Q: What does r²SCAN with spin-orbit coupling, self-consistent give for NiFe2WN4 (I-42m, No. 121)?
A: The MAE per unit volume K in r2SCAN with self-consistent spin-orbit coupling is -0.44 MJ/m³ and the MAE per magnetic atom (r2SCAN, self-consistent) is -0.124 meV.

Task: estimate the r²SCAN with spin-orbit coupling, self-consistent result for Ba5Mn2Te2F10 (R-3m, No. 166).
Answer: MAE per unit volume K in r2SCAN with self-consistent spin-orbit coupling -0.46 MJ/m³ and MAE per magnetic atom (r2SCAN, self-consistent) -0.623 meV

Task: estimate the r²SCAN with spin-orbit coupling, self-consistent result for Rb3Mn2OsH9 (R-3m).
Answer: MAE per unit volume K in r2SCAN with self-consistent spin-orbit coupling -2.69 MJ/m³ and MAE per magnetic atom (r2SCAN, self-consistent) -1.796 meV

Task: estimate the r²SCAN with spin-orbit coupling, self-consistent result for KLiOs2O6 (P63/mmc, No. 194).
Answer: MAE per unit volume K in r2SCAN with self-consistent spin-orbit coupling -11.07 MJ/m³ and MAE per magnetic atom (r2SCAN, self-consistent) -4.521 meV

Q: What does the calculation of magnetocrystalline anisotropy (cubic symmetry alone, to second order) give for elpasolite Rb2KCrF6?
A: The MAE per unit volume K in r2SCAN with self-consistent spin-orbit coupling is 0.00 MJ/m³, the MAE per magnetic atom (r2SCAN, self-consistent) is 0.000 meV, the anisotropy field μ0H_A (self-consistent r2SCAN) is 0.0 T, the (BH)max upper limit (r2SCAN, self-consistent) is 0 kJ/m³ and the hardness parameter κ from self-consistent r2SCAN calculations is 0.00.